compound	system	theory	remark	O 1s binding energy shift without final-state effects, relative to the O average in the defect-free film [eV]	initial-state oxygen 1s core-electron binding energy minus that of the same atom without the defect [eV]
amorphous In-Ga-Zn-O (In:Ga:Zn = 1:3:6)	O atom (bonded to 1 In and 3 Zn; 2.70 Å from the defect) at an O vacancy (charge 0; the missing O was bonded to 3 In and 1 Zn; nearest metals In at 2.0 Å, Zn at 2.4 Å, In at 2.5 Å, In at 2.5 Å and In at 3.0 Å)	r²SCAN	not checked against measurements; a learned potential made the glass; it may ionize in a larger cell; with the core hole its sign may differ	0.57	0.29
amorphous ternary oxide containing gallium and zinc in a mole ratio of 1 to 1	O atom (bonded to 3 Ga; 3.03 Å from the defect) at an O vacancy (charge 0; the missing O was bonded to 2 Ga and 1 Zn; nearest metals Ga at 1.5 Å, Ga at 1.6 Å, Zn at 2.3 Å, Zn at 3.3 Å and Ga at 3.6 Å)	r²SCAN	not checked against measurements; a learned potential made the glass; with the core hole its sign may differ	0.26	-0.20
amorphous In-Ga oxide (In:Ga = 2:1)	O atom (bonded to 3 In; to 3 In and 1 Ga without the defect; 2.27 Å from the defect) at an O vacancy (charge +2; the missing O was bonded to 4 In; nearest metals In at 2.1 Å, In at 2.2 Å, In at 2.4 Å, In at 2.7 Å and In at 3.2 Å)	r²SCAN	not checked against measurements; a learned potential made the glass; without the cell's charged background, about 0.2 eV higher per unit of positive charge; with the core hole its sign may differ	-0.56	-0.28
amorphous ternary oxide containing indium and gallium in a mole ratio of 3 to 1	O atom (bonded to 4 In; to 5 In without the defect; 2.55 Å from the defect) at an O vacancy (charge +2; the missing O was bonded to 3 In and 1 Ga; nearest metals In at 2.1 Å, Ga at 2.4 Å, In at 2.5 Å, In at 2.7 Å and Ga at 3.3 Å)	r²SCAN	not checked against measurements; a learned potential made the glass; without the cell's charged background, about 0.2 eV higher per unit of positive charge; with the core hole its sign may differ	0.12	0.15
amorphous InGaZnO4 of low density (5.24 g/cm³)	O atom (bonded to 1 Ga and 2 Zn; 3.14 Å from the defect) at an O vacancy (charge +2; the missing O was bonded to 1 In, 1 Ga and 1 Zn; nearest metals Ga at 2.4 Å, In at 2.5 Å, Zn at 2.6 Å, Ga at 2.8 Å and Zn at 3.3 Å)	r²SCAN	not checked against measurements; a learned potential made the glass; without the cell's charged background, about 0.2 eV higher per unit of positive charge; with the core hole its sign may differ	0.37	0.30
amorphous ternary oxide containing indium and zinc in a mole ratio of 1 to 3	O atom (bonded to 4 Zn; 3.32 Å from the defect) at an O vacancy holding one H (charge +1; as H on metal; the missing O was bonded to 4 Zn; nearest metals Zn at 1.9 Å, Zn at 2.0 Å, Zn at 2.1 Å, Zn at 2.7 Å and Zn at 3.4 Å)	r²SCAN	not checked against measurements; a learned potential made the glass; without the cell's charged background, about 0.2 eV higher per unit of positive charge; with the core hole its sign may differ	0.48	0.25
amorphous In-Ga-Zn-O (In:Ga:Zn = 3:1:2)	O atom (bonded to 1 In, 1 Ga and 2 Zn; to 1 In and 3 Zn without the defect; 2.79 Å from the defect) at interstitial H (charge +1; as a hydroxyl; nearest metals Ga at 2.3 Å, In at 2.7 Å, In at 2.7 Å, In at 2.9 Å and In at 2.9 Å)	r²SCAN	not checked against measurements; a learned potential made the glass; includes a lasting rearrangement of the glass; without the cell's charged background, about 0.2 eV higher per unit of positive charge; with the core hole its sign may differ	-0.07	0.46
amorphous ternary oxide containing gallium and zinc in a mole ratio of 5 to 1	O atom (bonded to 2 Ga and 1 Zn; 2.99 Å from the defect) at an O vacancy (charge +2; the missing O was bonded to 3 Ga; nearest metals Ga at 2.0 Å, Ga at 2.2 Å, Ga at 2.2 Å, Ga at 3.1 Å and Ga at 3.6 Å)	r²SCAN	not checked against measurements; a learned potential made the glass; without the cell's charged background, about 0.2 eV higher per unit of positive charge; with the core hole its sign may differ	-0.33	-0.37